Calculated properties

compound	symmetry	system	functional	remark	result	measured
BaCu2BiSb(112)	P4/nmm	-	RPBE	on (112), next to Ba, Cu and Sb	DFT-RPBE energy of side-by-side H2 dissociation products 0.40 eV	-
SrSi7N10	Pc	-	r²SCAN+rVV10	-	ρ 3.34 g/cm^3; energy relative to competing phases 22 meV/atom; atomization energy per atom 6.01 eV atom⁻¹	-
Ni3RuSi4	Pm	-	r2SCAN	-	mean energy for a set of vacant lattice sites 1.58 eV	-
InMo6Se4S4(001)	P1	-	r2SCAN	-	hydrogen adsorption energy calculated with the r²SCAN functional 0.08 eV; chlorine adsorption energy calculated with the r²SCAN functional -0.87 eV; r²SCAN adsorption energy difference ΔE_H* − ΔE_Cl* 0.95 eV	-
HgTe	F-43m	-	PBEsol	-	ρ 7.90 g/cm^3; energy relative to competing phases -145 meV/atom; Fermi-level density of states 0.01 per eV per atom	density 8.2 g/cm³ (zincblende)
ordered Hf0.25Ti0.75N	Cmmm	-	PBEsol	-	net spin moment 0.0 μB per atom	-
Sr12Al14O33	I-4	H in an interstitial position (H(i))	derived from HSE06, and from the study of a defect (r²SCAN, against HSE06's band edges)	-	E_form(H⁺) at the H donor level 0.05 eV	-
Ag2CdSiTe2S2	C2	(100) surface	r2SCAN	on (100), next to Ag and S	dissociative adsorption barrier of gas-phase H2 (r2SCAN) 1.597 eV; final-state energy for H2 dissociation onto adjacent sites (r2SCAN) 1.42 eV; ETS(H2 dissociation, r²SCAN) 1.60 eV	-
ScZr2N3	P-3m1	-	r²SCAN+rVV10	-	bulk modulus K 250 GPa	-
MgZnSi2As4	I-4	-	diffusion Monte Carlo on cohesion (with LDA's fixed nodes, against r²SCAN)	-	cohesive energy correction ΔE_coh from diffusion quantum Monte Carlo -0.08 eV atom⁻¹	-
MgP2	Pna2_1	-	HSEsol	-	computed minimum direct band gap 2.23 eV; ρ 2.10 g/cm^3; energy relative to competing phases 73 meV/atom	-
ordered Ga0.5Al0.5P(100)	P-4m2	-	band alignment (HSE06, as a correction to r²SCAN+rVV10)	-	band-edge margin for hydrogen production at pH 7 with the HSE06 hybrid functional 0.29 eV; depth of the valence band edge below the water oxidation level at pH 7 with the HSE06 hybrid functional 0.70 eV; HSE06 limiting driving force for water splitting at pH 7 on the most stable surface 0.29 eV	-
Ag16Hg8FeSn7Se8S24	Cm	-	HSE06	-	computed bandgap energy 0.0 eV	-
Ca3ZnZr4(AsO4)8	I-42m	-	B3LYP	-	ρ 4.63 g/cm^3; energy relative to competing phases 51 meV/atom	-
AcGaN(10-11)	R-3m	-	r2SCAN	-	work function Φ 3.5 eV	-
BaPd2As2	P4/mmm	(113) surface	r2SCAN	-	work function Φ 3.5 eV	-
ZnBeGe2N4	I-4	As in an interstitial position (As(i))	r2SCAN	-	As–host binding energy for a single guest atom -8.21 eV; change in cell volume induced by one extra arsenic atom 25.1 Å^3; change in total magnetization of the cell upon insertion of one As atom 1 μB	-
AgIn3As2S2(114)	P-4m2	-	the study of adsorption in HSE06 (starting from r²SCAN+rVV10's structures)	-	E_ads of CO (HSE06) -0.21 eV	-
Co6AlSi(101)	P4/mmm	-	r2SCAN	-	surface formation energy 2.5 J/m²	-
PbZn16Si7O40	Cm	-	r2SCAN	-	ρ 3.91 g/cm^3; energy relative to competing phases 144 meV/atom; atomization energy per atom 4.44 eV atom⁻¹	-
Sr12Co5SnSi12O42	P1	-	r²SCAN+U	-	bulk modulus K 90 GPa	-
BaAl2Sb2O7	R32	-	HSE06	-	computed minimum direct band gap 4.73 eV	-
PbCu16Zn7Si8S32	Cm	-	r²SCANh	-	net spin moment 0.0 μB per atom	-
BaZn2O3	Immm	-	r2SCAN	-	self-trapped hole level depth 1.03 eV; self-trapping energy of the hole polaron 0.10 eV; depth of the self-trapped hole level on O 0.00 eV	-
Cd3Te2S	P3m1	Bi on Cd's site	the study of a defect (r²SCAN+rVV10, against HSE06's band edges)	-	defect formation energy at mid-gap under the most favorable growth conditions 0.50 eV; mid-gap defect formation energy minimised over sites and allowed chemical potentials 0.50 eV	-
CuAl3P2Se2	P-4m2	-	an optimally tuned hybrid (PBE-based, with a spin-orbit correction)	-	computed difference between the minimum direct gap and the fundamental gap with the optimally tuned hybrid functional 0.00 eV	-
La6Rh3Au	P2_1/m	-	r2SCAN	-	minimum anti-site pair energy 0.44 eV	-
CdZnGe2P4	I-4	-	r²SCAN+rVV10	-	formation energy from the elements -0.2 eV atom⁻¹	-
Ca3FeScSi3O12	Ia-3	-	r²SCAN+U	-	shear modulus of elasticity 84 GPa; elastic modulus (E) 213 GPa	-
Dy2CuGe2O8	Cm	-	r2SCAN	4f moments left out	net spin moment 0.0 μB per atom	-
Cu8Ti15GeO40	P1	-	HSE06	-	V/N 10 A^3/atom	-
Sr4Cu2O7	P21/c	(100) surface	r2SCAN	-	surface formation energy 0.7 J/m²	-